Relaxed structures from a DFT study of interstitial H in amorphous Sn-Zn oxide (Sn:Zn = 2:1)

They can include metastable forms and reference structures, such as a clean host or a free molecule. Learned potentials proposed many of the starting structures, and made any amorphous part.

A periodic cell (HO95Sn38Zn19, charge +1), relaxed in r2SCAN:
153
Lattice="12.3994 0 0 0 12.3994 0 0 0 12.3994" pbc="T T T"
O 6.351 1.434 0.028
O 1.504 5.806 0.098
O 1.067 8.992 0.072
O 7.696 8.374 0.223
Sn 5.087 12.251 0.17
Zn 9.586 7.57 0.327
O 10.934 11.255 0.267
O 8.516 5.892 0.541
O 10.418 3.833 0.586
O 3.584 10.766 0.587
Zn 0.374 7.194 0.702
O 3.355 1.063 0.808
O 3.576 3.969 1.038
O 0.982 3.288 1.123
O 11.121 8.107 1.207
O 8.289 10.835 1.27
Sn 11.989 9.892 1.357
O 1.15 11.315 1.425
O 8.783 1.442 1.451
O 6.978 3.856 1.513
O 5.881 6.394 1.588
O 3.298 8.244 1.617
O 11.451 1.485 1.67
Sn 9.861 12.145 1.787
Zn 6.863 1.845 1.926
Sn 2.019 5.056 1.913
Zn 7.522 9.128 2.101
Sn 2.533 10.009 2.246
O 5.519 12.297 2.158
Zn 9.894 2.95 2.255
Sn 5.189 4.405 2.268
Sn 7.969 5.484 2.447
O 5.52 9.336 2.485
O 0.736 6.408 2.634
Zn 3.768 1.12 2.78
O 10.715 10.612 2.837
Sn 0.579 2.246 2.885
O 8.206 7.439 2.925
O 3.743 5.644 3.014
Sn 4.604 7.541 3.038
O 0.81 9.217 2.95
O 5.191 2.504 3.065
O 1.776 0.764 3.343
O 9.506 4.532 3.275
O 1.88 3.716 3.487
O 9.325 0.161 3.7
Sn 5.618 10.907 3.736
O 3.407 11.08 3.708
O 6.459 5.139 3.787
O 7.61 9.984 3.961
O 11.571 2.568 4.186
Sn 0.904 7.593 4.243
O 2.996 7.983 4.344
Sn 9.463 10.761 4.545
O 7.576 2.705 4.615
O 6.413 0.068 4.679
O 5.728 7.626 4.73
Zn 10.296 5.406 4.821
Sn 7.79 7.943 4.849
O 3.813 1.248 4.958
Zn 8.913 1.473 5.039
Sn 5.707 1.914 5.059
O 9.638 8.822 5.08
Sn 2.323 12.377 5.118
Zn 2.446 4.237 5.251
O 11.468 6.949 5.288
O 8.517 6.13 5.387
Sn 7.225 4.596 5.583
O 1.444 6.085 5.557
O 5.221 10.436 5.72
O 0.664 8.905 5.803
Zn 3.301 6.87 5.926
O 5.522 3.628 6.048
O 10.998 10.877 5.972
O 0.666 0.571 6.229
Sn 11.97 2.426 6.158
O 8.454 11.735 6.188
O 10.301 1.344 6.342
O 11.222 4.38 6.269
Sn 11.133 8.801 6.446
O 1.431 3.149 6.483
O 3.557 5.146 6.513
Zn 5.266 8.628 6.486
O 7.215 8.79 6.573
O 2.488 11.23 6.689
Sn 6.362 11.683 6.787
O 6.302 1.261 6.94
Sn 0.02 5.812 6.954
Zn 2.173 9.322 6.965
O 8.324 3.884 7.106
O 6.422 5.822 7.258
O 3.622 8.128 7.428
Sn 10.04 12.019 7.401
Sn 4.868 4.549 7.839
Zn 7.473 2.345 7.989
O 11.623 7.408 7.955
O 9.891 9.499 7.986
Sn 1.045 11.939 8.051
O 3.755 2.869 8.227
O 12.1 2.379 8.267
O 4.79 11.822 8.285
O 8.813 7.16 8.418
Sn 7.765 8.968 8.443
O 7.373 10.98 8.427
Sn 1.684 3.12 8.526
O 0.983 5.054 8.512
O 1.102 9.958 8.462
Sn 7.934 5.319 8.569
O 9.078 1.207 8.668
O 11.506 12.033 8.75
O 2.127 1.032 8.86
O 5.767 8.783 8.951
O 6.456 3.839 9.068
Sn 4.233 1.111 9.23
O 9.591 4.375 9.309
Sn 10.498 2.537 9.415
O 4.279 5.701 9.389
Sn 4.032 7.661 9.477
Sn 10.375 7.995 9.544
Zn 7.649 0.039 9.637
O 6.28 1.341 9.677
Zn 4.949 10.523 9.73
O 1.954 7.402 9.921
O 8.651 9.103 10.277
Sn 1.2 9.243 10.401
O 11.557 9.282 10.446
O 3.39 9.442 10.382
O 1.925 3.704 10.494
Zn 1.527 5.608 10.482
O 7.785 5.879 10.542
O 11.515 3.777 10.713
O 0.956 11.279 10.73
Zn 11.279 11.576 10.742
O 4.303 2.493 10.845
H 4.969 5.076 10.913
O 3.82 12.275 10.891
Sn 6.294 2.959 10.987
O 10.723 1.291 11.077
O 10.45 6.664 11.096
O 8.769 11.924 11.069
O 8.299 3.071 11.214
Sn 9.572 4.809 11.372
O 5.03 7.567 11.371
O 6.062 10.812 11.472
O 5.569 4.783 11.658
O 1.173 1.438 11.764
Sn 7.965 10.248 11.787
Zn 8.794 1.324 11.891
Sn 6.63 6.593 12.044
Sn 2.745 2.754 12.065
Sn 2.072 12.055 12.15
Sn 11.859 2.545 12.27
Zn 3.987 8.897 12.279

A periodic cell (HO95Sn38Zn19, charge +1), relaxed in HSE06:
153
Lattice="12.3994 0 0 0 12.3994 0 0 0 12.3994" pbc="T T T"
O 6.311 1.437 0.033
O 1.524 5.822 0.111
O 1.07 9.01 0.079
O 7.688 8.371 0.207
Sn 5.069 12.252 0.172
Zn 9.59 7.558 0.313
O 10.934 11.268 0.291
O 10.409 3.836 0.541
O 8.501 5.891 0.554
O 3.568 10.777 0.593
Zn 0.402 7.219 0.731
O 3.348 1.067 0.804
O 3.581 3.961 1.046
O 0.994 3.305 1.105
O 11.124 8.127 1.186
O 8.28 10.809 1.252
O 8.791 1.415 1.445
Sn 11.99 9.9 1.367
O 1.149 11.316 1.441
O 6.968 3.87 1.529
O 5.879 6.395 1.595
O 3.311 8.27 1.638
O 11.466 1.539 1.661
Sn 9.819 12.103 1.787
Zn 6.862 1.864 1.902
Sn 2.031 5.062 1.905
Zn 7.508 9.114 2.098
Zn 9.908 2.957 2.216
Sn 2.528 10.019 2.25
O 5.496 12.282 2.156
Sn 5.188 4.412 2.277
Sn 7.958 5.485 2.459
O 5.519 9.335 2.519
O 0.765 6.415 2.649
Zn 3.789 1.126 2.774
O 10.698 10.598 2.838
Sn 0.593 2.264 2.864
O 8.188 7.433 2.933
O 3.748 5.655 2.992
O 0.816 9.213 2.952
O 5.2 2.516 3.075
Sn 4.594 7.547 3.055
O 9.505 4.535 3.248
O 1.791 0.795 3.34
O 1.876 3.734 3.47
O 9.322 0.134 3.697
Sn 5.619 10.913 3.742
O 3.4 11.073 3.713
O 6.456 5.13 3.796
O 7.612 9.982 3.969
O 11.618 2.579 4.186
Sn 0.908 7.594 4.255
O 2.989 7.968 4.356
O 7.575 2.717 4.635
Sn 9.457 10.746 4.555
O 6.416 0.071 4.671
O 5.726 7.627 4.729
Zn 10.294 5.408 4.807
Sn 7.78 7.938 4.847
O 3.834 1.236 4.957
Zn 8.907 1.465 5.01
Sn 5.719 1.913 5.059
O 9.627 8.812 5.081
Sn 2.331 12.395 5.097
Zn 2.431 4.241 5.249
O 11.474 6.949 5.269
O 8.501 6.121 5.366
Sn 7.214 4.599 5.599
O 1.439 6.095 5.581
O 5.251 10.447 5.725
O 0.645 8.89 5.822
Zn 3.29 6.87 5.958
O 10.976 10.857 5.981
Sn 11.99 2.441 6.145
O 5.539 3.603 6.075
O 0.673 0.582 6.209
O 8.47 11.738 6.201
O 10.317 1.372 6.306
O 11.238 4.383 6.26
Sn 11.115 8.771 6.438
O 1.439 3.146 6.494
O 3.59 5.133 6.478
Zn 5.274 8.638 6.493
O 7.223 8.758 6.581
O 2.469 11.24 6.65
Sn 6.373 11.69 6.791
O 6.335 1.251 6.926
Sn 0.021 5.802 6.956
Zn 2.164 9.334 6.969
O 8.317 3.904 7.119
O 6.416 5.801 7.267
O 3.624 8.139 7.434
Sn 10.073 12.081 7.361
Sn 4.858 4.545 7.838
O 11.602 7.37 7.937
Zn 7.469 2.357 7.992
O 9.892 9.419 7.983
Sn 1.057 11.954 8.014
O 3.748 2.872 8.249
O 12.099 2.382 8.252
O 4.792 11.845 8.289
Sn 7.771 8.959 8.442
O 7.357 10.965 8.416
Sn 1.682 3.118 8.532
O 0.992 5.043 8.501
O 8.78 7.136 8.459
O 1.166 10.008 8.496
Sn 7.912 5.307 8.587
O 9.11 1.212 8.653
O 11.521 12.02 8.712
O 2.123 1.032 8.848
O 5.772 8.778 8.953
O 6.439 3.837 9.074
Sn 4.226 1.113 9.245
O 9.556 4.335 9.337
Sn 10.518 2.54 9.414
O 4.276 5.717 9.366
Sn 4.04 7.669 9.481
Sn 10.371 7.978 9.53
Zn 7.662 0.039 9.61
O 6.277 1.342 9.677
Zn 4.948 10.525 9.723
O 1.969 7.416 9.929
O 8.652 9.122 10.268
O 11.582 9.235 10.415
Sn 1.209 9.251 10.411
O 3.401 9.436 10.392
O 1.936 3.699 10.494
Zn 1.548 5.612 10.486
O 7.763 5.849 10.562
O 11.531 3.761 10.696
O 4.296 2.485 10.85
O 0.941 11.269 10.783
Zn 11.305 11.609 10.754
H 4.969 5.071 10.919
O 3.806 12.284 10.901
Sn 6.278 2.951 10.986
O 10.733 1.295 11.067
O 10.41 6.647 11.075
O 8.737 11.925 11.079
O 8.264 3.068 11.245
Sn 9.53 4.804 11.371
O 5.038 7.558 11.372
O 6.047 10.818 11.485
O 5.564 4.775 11.656
O 1.178 1.443 11.779
Sn 7.94 10.242 11.774
Zn 8.808 1.327 11.883
Sn 2.746 2.756 12.07
Sn 6.623 6.585 12.06
Sn 2.068 12.061 12.169
Sn 11.869 2.558 12.258
Zn 3.982 8.89 12.283

A periodic cell (HO95Sn38Zn19, charge -1), relaxed in r2SCAN:
153
Lattice="12.3994 0 0 0 12.3994 0 0 0 12.3994" pbc="T T T"
O 1.111 5.626 0.077
O 1.057 8.947 0.126
O 7.672 8.365 0.189
O 10.973 11.323 0.249
Zn 9.572 7.612 0.308
Sn 5.069 12.277 0.26
O 10.343 3.85 0.545
O 8.508 5.909 0.517
O 3.636 10.724 0.558
Zn 0.312 7.181 0.759
O 3.574 3.981 0.946
O 3.412 0.918 1.01
O 11.076 8.149 1.244
Sn 11.997 9.926 1.331
O 8.419 10.733 1.261
O 0.707 3.321 1.354
O 1.171 11.314 1.4
O 8.711 1.406 1.452
O 7.053 3.798 1.603
O 5.889 6.394 1.57
O 3.333 8.22 1.585
O 11.286 1.473 1.739
Sn 1.965 4.896 1.838
Sn 9.889 12.171 1.789
Zn 6.802 1.727 1.952
Zn 7.527 9.125 2.087
O 5.891 12.176 2.096
Zn 9.756 2.948 2.183
Sn 5.197 4.409 2.164
Sn 2.546 10.008 2.16
Sn 7.958 5.492 2.427
O 5.538 9.284 2.499
O 0.794 6.327 2.63
Zn 3.366 1.706 2.78
Sn 0.412 2.16 2.945
O 8.208 7.441 2.92
O 0.837 9.19 2.925
O 10.767 10.662 2.86
O 5.15 2.521 3.04
O 3.731 5.601 2.995
Sn 4.586 7.5 3.036
O 9.492 4.53 3.25
O 1.607 0.677 3.38
O 2.082 3.453 3.437
O 9.277 0.158 3.704
Sn 5.606 10.901 3.702
O 3.427 11.039 3.68
O 6.448 5.16 3.766
O 7.606 9.979 3.97
Sn 0.934 7.569 4.199
O 11.528 2.664 4.278
O 3.002 7.952 4.353
Sn 9.455 10.77 4.541
O 7.559 2.663 4.607
O 6.34 0.056 4.708
O 5.711 7.612 4.745
Zn 10.29 5.38 4.787
Sn 7.769 7.942 4.84
O 3.712 1.352 4.954
Sn 5.653 1.909 5.013
Zn 8.879 1.423 5.103
O 9.632 8.825 5.074
Sn 2.346 12.336 5.077
Zn 2.485 4.166 5.201
O 11.469 6.939 5.217
O 8.519 6.13 5.38
Sn 7.241 4.571 5.52
O 1.433 6.018 5.485
O 5.214 10.415 5.729
O 0.678 8.859 5.795
Zn 3.29 6.824 5.905
O 5.507 3.646 5.975
O 11.017 10.881 5.957
O 0.71 0.597 6.248
Sn 11.947 2.421 6.216
O 8.454 11.742 6.217
O 11.152 4.383 6.287
O 10.313 1.288 6.362
Sn 11.138 8.82 6.41
O 1.384 3.219 6.491
O 3.511 5.111 6.533
Zn 5.255 8.618 6.522
O 7.22 8.783 6.568
O 2.495 11.203 6.659
Sn 6.311 11.703 6.795
O 6.271 1.288 6.912
Sn 12.38 5.824 6.87
Zn 2.154 9.305 6.985
O 8.318 3.877 7.065
O 6.415 5.827 7.217
O 3.578 8.066 7.431
Sn 10.066 11.962 7.456
Sn 4.903 4.51 7.772
O 11.57 7.426 7.886
Zn 7.471 2.333 7.969
O 9.89 9.58 7.97
Sn 1.085 11.957 8.047
O 3.753 2.869 8.168
O 12.083 2.421 8.302
O 4.749 11.873 8.312
O 8.811 7.2 8.392
Sn 7.728 8.981 8.444
O 7.308 10.982 8.434
Sn 1.678 3.176 8.51
O 0.844 5.101 8.479
Sn 7.944 5.34 8.512
O 1.121 9.982 8.483
O 9.072 1.219 8.66
O 11.566 12.091 8.783
O 2.117 1.077 8.872
O 5.715 8.763 8.877
O 6.491 3.863 9.023
Sn 4.211 1.181 9.29
O 9.626 4.447 9.254
Sn 10.456 2.599 9.415
O 4.246 5.629 9.351
Sn 3.955 7.626 9.483
Sn 10.376 8.041 9.518
Zn 7.64 0.049 9.627
O 6.288 1.366 9.637
Zn 4.934 10.543 9.732
O 1.889 7.362 9.97
O 8.641 9.13 10.257
O 1.959 3.821 10.399
O 3.402 9.416 10.358
Zn 0.941 5.574 10.457
O 7.793 5.888 10.492
O 11.62 9.169 10.472
Sn 1.225 9.254 10.453
O 11.557 3.904 10.696
O 4.375 2.716 10.759
O 1.117 11.27 10.797
O 3.847 0.002 10.941
Zn 11.67 12.095 10.936
Sn 6.371 2.962 10.968
O 10.618 1.449 11.089
O 8.365 3.084 11.116
O 10.44 6.69 11.073
O 8.671 11.972 11.108
Sn 3.674 4.53 11.25
Sn 9.559 4.857 11.341
O 5.09 7.592 11.301
O 6.02 10.793 11.488
H 3.246 6.093 11.739
O 0.737 1.243 11.751
O 5.714 4.704 11.806
Sn 7.941 10.265 11.786
Zn 8.74 1.342 11.917
Sn 6.631 6.556 12.007
Sn 2.11 12.303 12.215
Sn 11.886 2.676 12.281
Zn 4.134 8.945 12.274
O 6.352 1.453 12.395

A periodic cell (HO95Sn38Zn19, charge -1), relaxed in HSE06:
153
Lattice="12.3994 0 0 0 12.3994 0 0 0 12.3994" pbc="T T T"
O 1.137 5.648 0.088
O 1.056 8.958 0.126
O 7.668 8.36 0.177
Zn 9.574 7.598 0.297
O 10.982 11.325 0.276
Sn 5.057 12.274 0.261
O 10.337 3.842 0.517
O 8.494 5.901 0.528
O 3.625 10.732 0.569
Zn 0.332 7.197 0.784
O 3.409 0.912 1.009
O 3.582 4.002 0.952
O 11.078 8.164 1.228
O 8.426 10.72 1.245
O 0.691 3.339 1.343
Sn 12.003 9.926 1.344
O 8.712 1.384 1.45
O 1.175 11.304 1.424
O 7.033 3.81 1.617
O 5.889 6.39 1.577
O 3.344 8.243 1.608
O 11.281 1.482 1.743
Sn 1.966 4.902 1.83
Sn 9.884 12.157 1.793
Zn 6.792 1.734 1.932
Zn 7.522 9.122 2.084
O 5.876 12.167 2.092
Zn 9.748 2.954 2.156
Sn 5.192 4.421 2.181
Sn 2.548 10.013 2.174
Sn 7.942 5.495 2.437
O 5.538 9.284 2.533
O 0.818 6.328 2.649
Zn 3.37 1.729 2.769
Sn 0.413 2.174 2.923
O 8.189 7.437 2.926
O 0.846 9.179 2.929
O 10.762 10.655 2.862
O 3.735 5.617 2.984
O 5.148 2.538 3.052
Sn 4.577 7.506 3.055
O 9.483 4.538 3.228
O 1.611 0.709 3.375
O 2.079 3.467 3.414
O 9.281 0.135 3.702
Sn 5.612 10.909 3.704
O 3.427 11.043 3.683
O 6.444 5.154 3.778
O 7.611 9.98 3.977
Sn 0.936 7.569 4.213
O 11.572 2.691 4.274
O 2.995 7.944 4.366
Sn 9.455 10.755 4.542
O 7.551 2.675 4.624
O 6.334 0.063 4.704
O 5.71 7.613 4.745
Zn 10.284 5.384 4.775
Sn 7.761 7.941 4.837
O 3.724 1.352 4.955
Sn 5.657 1.913 5.014
Zn 8.859 1.407 5.08
O 9.625 8.817 5.07
Sn 2.351 12.358 5.054
Zn 2.47 4.173 5.195
O 11.475 6.938 5.203
O 8.502 6.126 5.361
Sn 7.229 4.578 5.536
O 1.429 6.031 5.51
O 5.244 10.425 5.73
O 0.656 8.843 5.817
Zn 3.275 6.83 5.942
O 5.524 3.625 6.004
O 10.994 10.86 5.964
O 0.713 0.612 6.223
Sn 11.961 2.44 6.202
O 8.471 11.751 6.221
O 10.326 1.318 6.323
O 11.163 4.388 6.279
Sn 11.116 8.793 6.408
O 1.39 3.217 6.497
O 3.541 5.101 6.502
Zn 5.266 8.627 6.526
O 7.231 8.755 6.574
O 2.472 11.216 6.616
Sn 6.316 11.71 6.796
O 6.295 1.278 6.899
Sn 12.375 5.821 6.871
Zn 2.146 9.318 6.989
O 8.31 3.896 7.076
O 6.411 5.808 7.228
O 3.586 8.082 7.441
Sn 10.094 12.026 7.41
Sn 4.894 4.507 7.775
O 11.545 7.391 7.869
Zn 7.465 2.345 7.971
O 9.888 9.504 7.968
Sn 1.093 11.978 8.007
O 3.748 2.872 8.187
O 12.08 2.428 8.285
O 4.751 11.89 8.316
O 8.778 7.175 8.43
Sn 7.74 8.977 8.44
O 7.299 10.971 8.415
Sn 1.677 3.179 8.508
O 0.851 5.096 8.465
Sn 7.923 5.326 8.531
O 1.189 10.037 8.514
O 9.101 1.224 8.641
O 11.58 12.084 8.732
O 2.114 1.078 8.857
O 5.73 8.757 8.886
O 6.476 3.859 9.029
Sn 4.206 1.182 9.302
O 9.593 4.409 9.277
O 4.247 5.64 9.337
Sn 10.475 2.598 9.416
Sn 3.975 7.632 9.489
Sn 10.367 8.022 9.505
Zn 7.653 0.048 9.599
O 6.286 1.366 9.637
Zn 4.938 10.544 9.728
O 1.916 7.384 9.965
O 8.642 9.146 10.251
O 1.975 3.828 10.383
Zn 1.005 5.602 10.448
O 11.651 9.111 10.431
O 3.418 9.41 10.371
O 7.774 5.856 10.51
Sn 1.238 9.263 10.459
O 11.555 3.875 10.689
O 4.377 2.712 10.758
O 1.107 11.258 10.85
O 3.835 0.013 10.951
Sn 6.363 2.952 10.97
Zn 11.692 12.107 10.964
O 10.623 1.442 11.077
O 8.34 3.075 11.143
O 10.4 6.673 11.055
O 8.641 11.966 11.108
Sn 3.687 4.519 11.25
Sn 9.53 4.846 11.34
O 5.093 7.576 11.31
O 6.012 10.794 11.502
H 3.236 6.079 11.702
O 0.735 1.235 11.792
O 5.71 4.695 11.797
Sn 7.926 10.26 11.781
Zn 8.743 1.332 11.912
Sn 6.626 6.543 12.021
Sn 2.11 12.294 12.238
Sn 11.88 2.674 12.275
Zn 4.127 8.943 12.279
O 6.323 1.45 12.395

A periodic cell (O95Sn38Zn19), relaxed in r2SCAN:
152
Lattice="12.3994 0 0 0 12.3994 0 0 0 12.3994" pbc="T T T"
O 6.288 1.449 0.035
O 2.046 5.68 0.009
O 1.164 8.958 0.045
O 7.643 8.356 0.187
O 10.976 11.292 0.229
Zn 9.629 7.581 0.31
Sn 5.048 12.239 0.275
O 10.336 3.843 0.514
O 8.494 5.928 0.524
O 3.619 10.685 0.566
Zn 0.772 7.215 0.731
O 3.381 0.857 1.025
O 3.673 3.836 1.002
O 11.232 8.038 1.131
O 0.697 3.435 1.327
Sn 11.994 9.865 1.295
O 8.418 10.707 1.263
O 8.718 1.376 1.449
O 1.144 11.271 1.387
O 7.085 3.791 1.577
O 5.884 6.388 1.606
O 11.313 1.486 1.687
O 3.276 8.204 1.652
Sn 9.895 12.138 1.772
Sn 2.126 4.822 1.923
Zn 6.808 1.671 1.967
Zn 7.511 9.103 2.089
O 5.88 12.139 2.112
Zn 9.768 2.925 2.161
Sn 5.262 4.357 2.204
Sn 2.551 10.034 2.205
Sn 7.98 5.488 2.431
O 0.888 6.303 2.486
O 5.52 9.267 2.53
Zn 3.407 1.633 2.793
O 10.756 10.601 2.829
Sn 0.434 2.168 2.889
O 8.222 7.432 2.938
O 0.837 9.146 2.896
O 3.786 5.544 3.044
O 5.191 2.473 3.069
Sn 4.588 7.482 3.053
O 9.504 4.503 3.223
O 1.588 0.658 3.372
O 2.122 3.392 3.446
O 9.306 0.132 3.697
Sn 5.613 10.885 3.729
O 3.418 11.045 3.718
O 6.476 5.126 3.772
O 7.607 9.957 3.982
Sn 0.923 7.519 4.14
O 11.546 2.642 4.231
O 2.993 7.904 4.369
Sn 9.464 10.742 4.535
O 6.327 0.05 4.739
O 7.538 2.661 4.676
Zn 10.248 5.336 4.773
O 5.716 7.567 4.755
Sn 7.773 7.927 4.86
O 3.694 1.349 4.959
Zn 8.831 1.37 5.1
Sn 5.635 1.905 5.062
O 11.468 6.891 5.127
O 9.637 8.8 5.094
Sn 2.312 12.346 5.093
Zn 2.522 4.094 5.237
O 1.422 5.923 5.366
O 8.492 6.103 5.41
Sn 7.192 4.566 5.564
O 5.208 10.388 5.742
O 0.68 8.78 5.779
Zn 3.24 6.775 5.917
O 5.436 3.666 5.997
O 11.008 10.868 5.968
O 0.659 0.544 6.245
Sn 11.927 2.384 6.17
O 8.44 11.728 6.212
O 11.117 4.337 6.259
O 10.283 1.282 6.353
O 1.391 3.11 6.443
Sn 11.147 8.819 6.424
Zn 5.234 8.569 6.488
O 7.189 8.749 6.593
O 3.416 5.096 6.652
O 2.486 11.2 6.669
Sn 12.352 5.8 6.758
Sn 6.289 11.688 6.817
Zn 2.158 9.297 6.946
O 6.239 1.278 6.952
O 8.244 3.89 7.131
O 6.319 5.84 7.295
O 3.574 8.04 7.438
Sn 10.037 11.969 7.457
O 11.539 7.363 7.842
Sn 4.84 4.496 7.854
Zn 7.423 2.328 8.03
O 9.886 9.533 7.975
Sn 1.049 11.932 8.048
O 3.731 2.821 8.173
O 12.071 2.405 8.269
O 0.849 5.045 8.325
O 4.737 11.841 8.337
O 8.765 7.172 8.414
O 1.047 9.94 8.419
O 7.303 10.97 8.446
Sn 1.669 3.124 8.462
Sn 7.697 8.961 8.468
Sn 7.87 5.34 8.561
O 9.051 1.229 8.672
O 11.531 12.081 8.789
O 2.088 1.048 8.873
O 5.71 8.711 8.99
O 6.412 3.868 9.084
Sn 4.185 1.147 9.315
O 9.555 4.418 9.308
Sn 10.463 2.616 9.387
O 4.072 5.571 9.504
Sn 3.917 7.599 9.489
Sn 10.351 8.011 9.5
Zn 7.603 0.047 9.651
O 6.248 1.37 9.683
Zn 4.916 10.513 9.762
O 1.812 7.323 9.954
Zn 0.869 5.575 10.203
O 8.637 9.127 10.262
O 3.339 9.39 10.316
O 1.882 3.858 10.361
Sn 1.181 9.252 10.381
O 7.701 5.893 10.53
O 11.595 9.127 10.471
O 11.605 3.949 10.673
O 1.081 11.27 10.748
O 4.276 2.697 10.788
Zn 11.629 12.1 10.92
Sn 6.262 2.974 11.032
O 10.404 6.649 11.036
O 3.818 12.357 10.951
O 10.603 1.492 11.072
O 8.664 11.982 11.123
O 8.249 3.114 11.194
Sn 3.513 4.493 11.367
Sn 9.478 4.849 11.365
O 4.877 7.464 11.389
O 6.02 10.804 11.479
O 0.741 1.245 11.758
O 5.547 4.757 11.822
Sn 7.935 10.26 11.786
Zn 8.713 1.368 11.906
Sn 6.558 6.587 12.04
Sn 2.083 12.265 12.201
Sn 11.892 2.69 12.252
Zn 3.936 8.88 12.275

A periodic cell (HO95Sn38Zn19, charge +1), relaxed in r2SCAN:
153
Lattice="12.3994 0 0 0 12.3994 0 0 0 12.3994" pbc="T T T"
O 6.269 1.495 0.03
O 1.081 8.982 0.044
O 1.591 5.811 0.082
O 7.663 8.38 0.189
O 10.968 11.245 0.241
Sn 5.053 12.275 0.171
Zn 9.562 7.609 0.291
O 10.352 3.822 0.596
O 8.521 5.909 0.564
O 3.583 10.776 0.589
Zn 0.418 7.175 0.681
O 3.329 1.076 0.835
H 7.652 3.65 0.764
O 3.505 3.805 1.076
O 0.847 3.345 1.171
O 11.139 8.075 1.161
O 8.37 10.796 1.246
Sn 11.999 9.863 1.334
O 8.747 1.371 1.425
O 1.145 11.293 1.447
O 5.999 6.481 1.637
O 3.307 8.251 1.623
O 11.396 1.446 1.659
O 7.422 3.706 1.714
Sn 9.917 12.148 1.761
Sn 2.053 5.029 1.897
Zn 6.823 1.506 1.989
Sn 5.338 4.435 1.964
Zn 7.503 9.183 2.075
O 5.772 12.173 2.05
Zn 9.679 2.983 2.232
Sn 2.548 10.013 2.259
Sn 8.112 5.648 2.535
O 5.519 9.323 2.511
O 0.759 6.36 2.633
Zn 3.438 1.812 2.772
O 3.838 5.605 2.846
O 10.751 10.613 2.828
Sn 0.446 2.274 2.882
O 5.258 2.576 2.922
O 8.307 7.584 2.931
O 0.822 9.183 2.931
Sn 4.62 7.513 3.034
O 1.688 0.811 3.302
O 9.619 4.61 3.279
O 2.005 3.585 3.439
O 9.369 0.188 3.682
O 6.523 5.1 3.667
Sn 5.607 10.938 3.702
O 3.417 11.102 3.705
O 7.615 10.036 3.969
O 11.521 2.67 4.222
Sn 0.909 7.578 4.227
O 3.011 7.941 4.329
Sn 9.491 10.791 4.523
O 6.362 0.126 4.631
O 7.59 2.719 4.62
O 5.765 7.604 4.718
O 3.743 1.454 4.87
Zn 10.324 5.412 4.87
Sn 7.801 8.023 4.851
Sn 2.352 0.048 5.038
Sn 5.693 1.971 4.999
Zn 8.9 1.459 5.056
O 9.654 8.864 5.098
Zn 2.477 4.193 5.217
O 8.495 6.161 5.302
O 11.477 6.976 5.293
Sn 7.204 4.633 5.54
O 1.434 6.057 5.522
O 5.236 10.466 5.697
O 0.695 8.91 5.792
O 5.515 3.668 6.009
Zn 3.257 6.888 5.962
O 11.005 10.913 5.982
O 8.445 11.796 6.147
O 0.672 0.623 6.176
Sn 11.949 2.457 6.174
O 11.194 4.412 6.344
O 10.294 1.362 6.365
O 3.565 5.148 6.44
Zn 5.263 8.638 6.425
Sn 11.163 8.837 6.442
O 1.401 3.198 6.473
O 7.202 8.82 6.581
O 2.509 11.31 6.624
Sn 6.363 11.719 6.767
O 6.259 1.296 6.904
Zn 2.206 9.403 6.926
Sn 0.04 5.836 6.957
O 8.268 3.922 7.099
O 6.397 5.859 7.241
O 3.635 8.187 7.398
Sn 10.007 12.029 7.415
Sn 4.837 4.588 7.817
O 11.629 7.436 7.948
Zn 7.425 2.374 7.985
O 9.889 9.52 7.971
Sn 1.036 11.996 7.978
O 3.745 2.886 8.179
O 12.103 2.399 8.275
O 4.803 11.839 8.287
O 8.796 7.172 8.423
Sn 7.757 8.994 8.448
O 1.136 10.031 8.432
O 7.404 11.02 8.394
Sn 1.684 3.15 8.505
O 1.014 5.089 8.503
Sn 7.89 5.346 8.566
O 9.046 1.229 8.67
O 11.505 12.067 8.735
O 2.118 1.06 8.841
O 5.78 8.805 8.991
O 6.395 3.909 9.098
Sn 4.223 1.135 9.205
O 9.484 4.317 9.341
O 4.131 5.737 9.288
Sn 10.491 2.534 9.405
Sn 4.035 7.685 9.46
Sn 10.375 8.022 9.526
Zn 7.592 0.064 9.645
O 6.269 1.411 9.658
Zn 4.945 10.547 9.738
O 1.946 7.452 9.879
O 8.667 9.139 10.263
Sn 1.209 9.283 10.375
O 11.568 9.31 10.41
O 3.4 9.464 10.381
O 1.856 3.702 10.482
Zn 1.665 5.641 10.451
O 7.705 5.863 10.549
O 11.457 3.799 10.721
Zn 11.297 11.574 10.722
O 4.254 2.552 10.781
O 0.96 11.297 10.752
O 3.789 12.331 10.895
Sn 6.205 3.044 10.998
O 10.685 1.307 11.074
O 10.402 6.68 11.064
O 8.735 11.944 11.057
O 8.201 3.146 11.399
Sn 9.554 4.824 11.372
O 4.968 7.512 11.377
O 6.055 10.86 11.441
O 1.123 1.45 11.81
Sn 7.945 10.26 11.776
Zn 8.736 1.334 11.863
Sn 2.71 2.732 12.006
Sn 6.577 6.563 12.049
Sn 2.053 12.066 12.189
Sn 11.799 2.564 12.284
O 5.788 4.606 12.259
Zn 3.943 8.88 12.271
